First-principles data

B₂PAs [Pmc2₁], +2.4% biaxial strain in the (001) plane, other dimensions held by HSE06 → calculated energy band gap 1.40 eV
VFe [Pm-3m] by PBEsol+SOC → net magnetic moment μ 0.37 μB/atom [observed: saturation moment per atom 0.49 μB (CuZn type, 0 K, ordered state)]
ZnRh₂Ti [P4/mmm] by r2SCAN → electron-phonon resistivity at 300 K 18.4 μΩ·cm
Al₄Pt₄RhIr [C2/m] by AM05 → formation energy -0.78 eV per atom
V₂Ta₂CN₃ [Pmm2] by MACE-MPA-0 (machine-learned potential) (remark: without LO-TO splitting) → highest phonon wavenumber at q = 0 (without LO–TO splitting) 535 cm⁻¹
InLu [P4/mmm] by HSE06 → calculated energy band gap 0.00 eV
TlZnRhI6 [P312], on the lattice of TlCdRhI6 by PBEsol → softest optical mode frequency at q = 0 (negative if unstable) 21.54 cm⁻¹
BiSbIn₂O₆ [Pmn2₁] by HSE12 → electron effective mass m* 0.64 m_0
Zn₄BeSeTe₄ [Imm2] by MACE-MPA-0 (machine-learned potential) → formation energy -0.49 eV per atom
Cu₃Pd [R3̄m] by WC → DOS near EF (about ±0.4 eV) 0.386 states/eV per atom
PdAuIn2 [P4/mmm], at 5 GPa by r2SCAN+rVV10 → calculated energy band gap 0.00 eV
Sn₂TlRbCl₆ [R3], on the lattice of RbTlPb2Cl6 by HSE06 → calculated Eg^dir 3.268 eV